Calculated properties

When Al2 Hg2 S5 (C2) is calculated with DFT-HSE06, the calculated min. direct gap is 2.74 eV and the calculated band-gap energy (incl. SOC) is 2.71 eV.
We ran DFT-r2SCAN on Ba6 O18 Te2 Ti3 (Immm) and found that its net magnetization is 0.00 Bohr magnetons per atom.
When rock-salt SnS (Fm-3m) is calculated with r2SCAN+rVV10, the mass per unit volume is 5.19 g/cm³, the E_coh is 3.70 eV per atom and the DOS(EF) is 0.01 per eV per atom. As measured, SnS (Pnma) has a cohesive energy of 682 kJ/mol (heats of formation). As measured, SnS (orthorhombic, Pnma) has a density of 5.08 g/cm³.
When Fe1 O48 P1 Si22 (P1) is calculated with PBE0, the heat of formation is -2.84 eV per atom.
We ran DFT-r2SCAN on OsSi2 (Cmce) and found that its net magnetization is 0.00 Bohr magnetons per atom.
When Ca2 Er1 O6 Ta1 (Pc) is calculated with r2SCAN, of the electrons alone, at long wavelengths, the linear birefringence is 0.053 and the refractive index is 1.988.
We ran DFT-r2SCAN on Co4 Ge1 (I4/m) and found that its average volume per atom is 11.3 Å³ per atom.
When F15 Li1 Ti1 V2 (P21) is calculated with r2SCAN+U+rVV10, the bulk modulus K is 25 GPa.